Formula; Symmetry; Theory; Cell volume per atom [Å³/atom]
MgCdZnO₃; P3m1; r²SCAN; 13